{"formula": "LaRuFeP₂", "sg": "No. 119", "xc": "r2SCAN meta-GGA", "density of states within about 0.4 eV of the Fermi level [states/eV per atom]": 0.562}
{"formula": "PdNi₃N", "sg": "No. 12", "case": "neutral N vacancy, supercell of 30 atoms", "xc": "r2SCAN meta-GGA", "density of states within about 0.4 eV of the Fermi level [states/eV per atom]": 1.230}
{"formula": "Ru₆Pt(10-11) slab", "sg": "No. 166", "case": "thickness t = 9.3 Å", "xc": "HSE12s", "density of states within about 0.2 eV of the Fermi level [states/eV per atom]": 1.061}
{"formula": "Ca₅Ir₃O₁₂", "sg": "No. 189", "case": "Pb substitutional on Ir, on 1 of 6 sublattice sites", "xc": "r2SCAN meta-GGA", "density of states within about 0.4 eV of the Fermi level [states/eV per atom]": 0.519}